{"compound": "bare NiSi(010), in the setting Pnma, whose b is the shortest axis", "system": "C atom (bonded to O and Ni) of intact adsorbed Ni(CO)4, coverage 0.89 per nm²", "method": "r2SCAN on r2SCAN+rVV10 geometries", "remark": "the thin slab distorts; the surface is metastable, as it has a lower form; partly dissociated, with a bond stretched by over 18%; at best metastable, as a reacted form is lower", "ground-state Bader charge of C [e]": 1.06, "Bader charge on C in the core-hole state, including the charge of the hole [e]": 0.36, "increase in the adsorbate's Bader electron population with the core hole (an overestimate of the charge transfer)": 1.02}
{"compound": "zinc-blende SiGe", "space_group": "F-43m", "system": "Cu at the Si position, ordered alloy, total magnetic moment 1 μB for q = -2 and 0 μB for q = -3", "method": "DD-r2SCAN", "remark": "such values missed their lab check", "0 K emission peak width (FWHM) for capture of a VBM hole by the -3 charge state [eV]": 0.09}
{"compound": "reconstructed β-Si3N4(0001) without any termination", "system": "one impact of a neutral 25 eV C atom, incidence: normal, impact parameters: 1.78 Å (N, 0.8 Å deep) and 0.46 Å (Si, 1.9 Å deep), slab temperature: 0 K, depth origin: topmost host atom, positive downward", "method": "r2SCAN molecular dynamics", "remark": "one trajectory, not a mean", "kinetic energy of the target slab 0.4 fs into the simulation [eV]": 0.00, "kinetic energy of the target slab 3.6 fs into the simulation [eV]": 0.00, "kinetic energy of the target slab 6.7 fs into the simulation [eV]": 0.02, "kinetic energy of the target slab 9.8 fs into the simulation [eV]": 0.09, "kinetic energy of the target slab 13.4 fs into the simulation [eV]": 1.87, "kinetic energy of the target slab 14.5 fs into the simulation [eV]": 5.62}
{"compound": "bare (111)-oriented platinum surface", "system": "ordered monolayer of the amine C10H6F17N (R-NH2 → RNH2*, R = 1H,1H,2H,2H-perfluorodecyl), grafting density 2.5 molecules/nm², 1 per simulation cell", "method": "optB88-vdW on rev-vdW-DF2 geometries", "remark": "not checked against measurements", "reaction energy per molecule relative to the uncoated surface and gas-phase molecules (negative = favorable) [eV]": -2.47}
{"compound": "α-quartz SiO2(10-10) with 7.6 vicinal silanols per nm², after adsorbing 6.1 HCl per nm²", "system": "in-plane supercell area: 1.31 nm2", "method": "HSE06//r2SCAN+rVV10", "valence-band maximum (VBM) of the upper half-slab on the absolute vacuum scale [eV]": -8.86, "LUMO level of the upper half of the slab relative to vacuum [eV]": -1.86}
{"compound": "reaction AlH3(N(CH3)3)* → AlH3* + N(CH3)3* on Al/Ir-terminated IrAl(110) precovered with 2.9 PF3 per nm²", "system": "periodic surface cell of 1.02 square nanometres", "method": "harmonic transition-state theory on optB88-vdW//rev-vdW-DF2", "remark": "the same calculation in rev-vdW-DF2 missed its lab check on clean surfaces' barriers; only an estimate, as no saddle converged; may be too fast, as any rise to the separated fragments isn't counted", "log10(reaction probability per collision from the gas) at 300 °C, site blocking by the layer ignored": 0.0}
{"compound": "In at the Σ5 (001) twist GB in fcc Rh", "system": "1 solute atom per 0.72 nm²", "method": "PBEsol", "remark": "the same calculation in r2SCAN missed its lab check", "solute segregation energy to the lowest-energy site from a substitutional site in bulk Rh (negative if bound) [eV]": -0.72}
{"compound": "OOH on (111)-oriented iridium with a preadsorbed MeCp density of 1.9 × 10¹⁴ cm⁻²", "system": "periodic surface cell of 1.61 square nanometres", "method": "rev-vdW-DF2", "remark": "an adsorbed state may be short-lived", "net QTAIM charge on the adsorbate [e]": -0.51, "Δφ on adsorption [eV]": 0.23, "highest harmonic vibrational frequency of the adsorbate [cm-1]": 3158}